DFT results

The etch step (*Si)3SiF + H2O(g) + H2O(g) → (*Si)3Si(OH) + HF(g) + H2O(g) (H2O replacing F, with a second H2O as the proton's relay) on Si(111) whose top-layer Si atoms each carry one F (1.15 nm² cell) was studied in transition-state theory on ωB97M-V//r²SCAN+rVV10 (remark: r2SCAN+rVV10 missed its lab check on barriers; the products lie above the transition state), where its log10 of the first-order rate constant in s⁻¹ for reaction of the adsorbed reactant at 25 °C equals 8.3, its log10 of the first-order rate constant in s⁻¹ for reaction of the adsorbed reactant at 250 °C equals 10.3 and its log10 of the first-order rate constant in s⁻¹ for reaction of the adsorbed reactant at 600 °C equals 11.3.

A vanadium atom occupying a C lattice site in 3C-SiC (charge +3, V relaxed off the site, like an interstitial beside a vacancy, no free-carrier scattering, 1e20 defects/cm³) was studied in r²SCAN + T-matrix and Boltzmann transport (remark: this method missed its lab check on dopants that give free carriers), where its average defect scattering rate of 2 THz phonons from mass contrast alone equals 0.14 ns⁻¹, its average defect scattering rate of 3 THz phonons from mass contrast alone equals 0.82 ns⁻¹, its average defect scattering rate of 4 THz phonons from mass contrast alone equals 3.4 ns⁻¹, its average defect scattering rate of 6 THz phonons from mass contrast alone equals 40 ns⁻¹, its average defect scattering rate of 8 THz phonons from mass contrast alone equals 110 ns⁻¹ and its average defect scattering rate of 12 THz phonons from mass contrast alone equals 41 ns⁻¹.

hcp Ru (10-12)[1-210] symmetric tilt grain boundary containing Mo (one solute atom per 0.69 nm²) was studied in r2SCAN (remark: not checked against measurements), where its surface segregation energy from a substitutional site in bulk Ru, solute at its most stable site on either fracture surface (negative if bound) equals -0.35 eV.

the gas-phase reaction SiClI3 → SiClI + I2 was studied in transition-state theory on ωB97M-V with Lindemann falloff (remark: this method missed its lab check on main-group rates; spin-contaminated), where its log10 of the rate constant in s⁻¹ at 300 °C in 100 Pa of N2 equals -13.9.

A Hf atom occupying a Ti lattice site in rutile TiO2 (P42/mnm) was studied in DD-RSH-CAM (remark: this charge state isn't settled), where its shortest Hf–O bond length, q = +2 equals 1.95 Å, its Δr(Hf) from the lattice site, q = +2 equals 0.37 Å, its shortest Hf–O bond length, q = 0 equals 2.06 Å and its Δr(Hf) from the lattice site, q = 0 equals 0.00 Å.

Within ωB97M(2)//PBE0-D3(BJ), the gas-phase reaction RuCp(SiH3)(CO)2 → RuCp(CO)2 + SiH3 (remark: not checked against measurements) is found to have a bond dissociation energy at 298 K (as an enthalpy) of 322.9 kJ/mol.

A recoiling Si atom in SiO2 (α-quartz structure, bonded to 4 O, 180-atom cell at 0 K, kicked about 3° off the line of one of its bonds, away from that neighbour, 66° from pointing at a bonded neighbour, 68° from the c axis, on a line that passes 1.4 Å from the Si atom 4.7 Å ahead, one trajectory after a recoil of 39.1 eV) was studied in r2SCAN (remark: not checked against measurements), where its maximum potential energy along the trajectory relative to the perfect crystal equals 32.24 eV.

An O atom (bonded to 2 In and 2 Ga; 3.15 Å from the defect) at interstitial H (charge -1; as a hydroxyl; nearest metals Ga at 2.3 Å, Ga at 2.5 Å, In at 2.7 Å, Ga at 2.9 Å and In at 3.1 Å) in a-In-Ga-O (cation ratio In:Ga = 1:2) was studied in r2SCAN (remark: not checked against measurements; a learned potential made the glass; metals trap two of the electrons, and in HSE06 such forms are almost never as stable as charge +1; without the cell's charged background, about 0.2 eV higher per unit of positive charge; with the core hole its sign may differ), where its initial-state chemical shift of the O 1s binding energy from its mean in the defect-free film equals 0.06 eV and its initial-state O 1s core-level binding energy shift relative to the same atom in the defect-free structure equals -0.06 eV.